Calculations on the band of the Mo-N stretch of NH bonded to Mo and Si (mixed with the Si-N stretch of NH bonded to Mo and Si; one mode per cell) at the reacting site after the step N-H* + MoO2Cl2 → N-MoO2Cl* + HCl on silicon (100)-(2×1) surface with one NH2 group and one hydrogen atom per dimer and the groups lined up on one side of the row (cell area 1.2 nm²) with rev-vdW-DF2 (remark: the product may have lower forms) yield an average length of the stretching bonds of 1.912 angstrom.

Calculations on the reaction ZrBr2* + F* + SiBr4(g) → ZrBr3* + SiFBr3(g) at a top Zr atom (originally bonded to already come out onto the surface, 6.4 Å from its site, and has 6 F) on m-ZrO2(-111) fluorinated to 18.0 F per nm² (surface: rebuilt, cell area: 1.33 nm²) with RPBE//r2SCAN+rVV10 (remark: not checked against measurements; a state may be metastable; the surface has many rebuilt forms, and lower ones may exist; the surface is metastable, as it has a lower form) yield a ΔE of ligand uptake of -0.11 eV.